Computed values

With HSE, we obtain for CaMgZnF₆ [P3̄1c] a calculated bandgap of 8.09 eV.
With HSE, we obtain for Li₈P₂S [Immm] a calculated bandgap of 2.07 eV.
Calculations on KCaCdBr₅ [C2/c] with HSE yield a calculated bandgap of 4.56 eV.
With HSE, we obtain for RaSrBiI [R3m] a calculated bandgap of 1.50 eV.